Calculated properties

We ran HSE06 on trigonal HfSiC₂ [P3m1, #156] (lattice parameters set to TiSiC₂ values) and found that its calculated band gap is 1.8 eV.
We ran r²SCAN on hexagonal SnGe (tin germanide) [P6₃mc, #186] (at p = 6 GPa) (remark: doubtful: it includes the strain energy of another functional's geometry) and found that its enthalpy referenced to the sphalerite-type structure is 14.89 meV per atom.
We ran r²SCAN on a freestanding sheet of HfSTe (remark: doubtful) and found that its E_vac − E_CBM is 5.2 eV.
When In3Ga3WO12 [R3] (+2% biaxial strain in the (0001) plane) is calculated with PBE, the relative change in the (0001) interplanar spacing is -1.726 %.
When rhombohedral KYF₄ (potassium yttrium fluoride) [R-3m, #166] is calculated with PBEsol, the calculated band gap is 7.2 eV.
We ran revTPSS on hexagonal LiCo₆P₄ (lithium cobalt phosphide) [P-6m2, #187] and found that its electronic density of states near the Fermi level (within about 0.4 eV) is 0.542 states/eV per atom.
When monoclinic TiWNi₂Si₄ (titanium tungsten nickel silicide) [P2/m, #10] (at p = 2 GPa) is calculated with PET-OMat-S (machine-learned potential), the average volume per atom is 13 Å3/atom.
When CuAu-I ordered GaInAs₂ (-1% biaxial strain parallel to (001)) is calculated with r²SCAN0, the calculated minimum direct energy gap is 1.627 eV. Measurements on Ga0.5In0.5As (alloy, F-43m) find a band gap of 0.72 eV (polycrystal, 300 K, direct, n = 5e16 to 2.5e18 cm-3, photoconductivity).
When trigonal LiMo₃Se₆ (lithium molybdenum selenide) [P-3m1, #164] is calculated with vdW-DF-C09, the heat of formation is -0.5 eV atom⁻¹.
We ran PBE on Mg3Ru2 [P4132] (+0.5% biaxial strain in the (001) plane) and found that its electronic density of states near the Fermi level (within about 0.4 eV) is 0.531 states/eV per atom, its strain energy is 0.379 meV per atom and its average in-plane normal stress (+ tensile, − compressive) is 0.811 GPa.
When rhombohedral Mg₂TiGeO₆ [R3, #146] (-2.4% biaxial strain parallel to (10-10)) is calculated with PBE, the strain energy is 11.74 meV per atom and the average in-plane normal stress (+ tensile, − compressive) is -7.528 GPa.
We ran r²SCAN on vacancy-ordered double perovskite Cs2TeCl6 [Fm-3m] (+1% biaxial strain in the (001) plane) and found that its wavenumber of the lowest-lying optical phonon at the Brillouin zone centre (negative if imaginary) is 42.98 cm^-1, its mean clamped-ion dielectric constant is 3.089, its directionally averaged long-wavelength refractive index is 1.758 and its double refraction (ne − no) is 0.000.
When Mg4S2SeTe [P3m1] (-4.5% biaxial strain in the (0001) plane) is calculated with PBE, the strain energy is 30.24 meV per atom and the average in-plane normal stress (+ tensile, − compressive) is -4.239 GPa.
We ran PBE on a freestanding sheet of Pd₅AlI₂ (palladium aluminum iodide) (uniaxial strain of -1.5% in the sheet plane, transverse to the shortest primitive vector) (remark: doubtful) and found that its electronic density of states near the Fermi level (within about 0.2 eV) is 0.402 states/eV per atom.
We ran rVV10 on monoclinic CdSn₅S₆ (cadmium tin sulfide) [Pm, #6] and found that its average volume per atom is 25 Å3/atom.
We ran PBEsol on hexagonal WS₃ (tungsten sulfide) [P6/mmm, #191] (at p = 6 GPa) and found that its average volume per atom is 25 Å3/atom.
When cubic Sr-Tl compound SrTl [Pm-3m, #221] is calculated with PBE, the heat of formation is -0.4 eV atom⁻¹.
When TiMoAl4 [Amm2] is calculated with PET-OMAD-S (machine-learned potential) (remark: without LO-TO splitting), the highest-frequency Γ mode without LO–TO splitting is 367 cm^-1.
We ran PBEsol on cubic LaTe (lanthanum telluride) [Fm-3m, #225] (lattice parameters set to CeTe values) and found that its calculated band gap is 0.0 eV. In the lab, unstrained LaTe (NaCl type, Fm-3m) shows a band gap of 0 eV (a metal, no gap).
When monoclinic GeSiSb₂O [Cc, #9] (uniaxial strain ε = -1% along [001]) is calculated with PET-OMat-S (machine-learned potential), the average volume per atom is 25 Å3/atom.
We ran WC on RbKCa2F6 [Fm-3m] (+3% uniaxial strain along [001], other dimensions held) (remark: doubtful) and found that its hole effective mass (harmonic mean over directions) is 3.663 m₀.
We ran r²SCAN on hexagonal HfRhGe (hafnium rhodium germanide) [P-62m, #189] (-3% biaxial strain in (0001), no Poisson relaxation) and found that its mean nearest-neighbour distance is 2.546 Å, its min. Rh–1NN distance is 2.446 Å and its longest Rh–X distance (X = first-shell neighbor) is 3.074 Å.
We ran MACE-MPA-0 (machine-learned potential) on gamma-Li₃PO₄ (-2% biaxial strain parallel to (001)) and found that its strain energy is 3.988 meV per atom and its average in-plane normal stress (+ tensile, − compressive) is -3.196 GPa.
When Sr2HfSnO6 [P4/mmm] (started as P4mm) is calculated with PBEsol, the ΔE (vs. P4/mmm phase) is 0.00 meV per atom.
We ran PBE on tetragonal Ga₂S₂Te [I4₁md, #109] and found that its heat of formation is -0.6 eV atom⁻¹.
We ran PBE on hexagonal Li₂S (lithium sulfide) [P6₃/mmc, #194] and found that its Debye temperature from elastic wave velocities is 415.9 K.
We ran PBE+D3(BJ) on monoclinic W₄S₃Se₅ [Cm, #8] (Cm chemical order, 50% hetero-pairs) and found that its calculated minimum direct energy gap is 1.260 eV.
When In3NAs2 [P3m1] is calculated with r²SCAN, the volumetric mass density is 5.888 g cm⁻³, the mean nearest-neighbour distance is 2.406 Å, the a-axis length is 4.054 Å, the cell length c is 10.07 Å and the average nearest-neighbor distance at the 4-coordinate As site is 2.584 Å.
When rhombohedral Hg₄SeTe₃ [R3m, #160] is calculated with PBE, the calculated band gap is 0.0 eV.
We ran PET-OMat-S (machine-learned potential) on HfSi5C5Sn [P3m1] (remark: without LO-TO splitting) and found that its highest-frequency Γ mode without LO–TO splitting is 957 cm^-1.
When rock-salt AgBr [Fm-3m] (at 1.5 GPa) is calculated with GW (G₀W₀@PBE), the calculated minimum direct energy gap is 3.829 eV. When AgBr (phase not stated) at ambient pressure is measured, the smallest direct gap is 4.44 eV (4.2 K, exciton peak plus binding energy, optical absorption).
When cubic Ba₂ZrTiO₆ (barium zirconium titanium oxide) [Fm-3m, #225] is calculated with SevenNet-l3i5 (machine-learned potential), the wavenumber of the lowest-lying optical phonon at the Brillouin zone centre (negative if imaginary) is 90.31 cm^-1.